Computed values

Calculations on the O_i defect in β-Si3N4 (P63/m) (charge -1, spin 1/2, about Cs symmetry, nucleus: Si with 4 N at 1.74 Å, 3.06 Å from the atom with the most spin) with r2SCAN on HSE06 geometries (remark: this charge is never the stable one) yield a net spin on the atom (in its Voronoi cell) of -0.001 electrons. With r2SCAN, we obtain for a near-interface Ga dangling bond backed by three N, SiO2 on the polar faces of GaN (0.7 Å into the GaN from interface 1, the Ga face, (0001), of GaN against SiO2, total charge 0, reaction: Ga• + H2 → Ga-H + H) (remark: one path at one site in one model; the released atom ends up bonded, not free; not checked against measurements) a reverse barrier of 0.64 eV.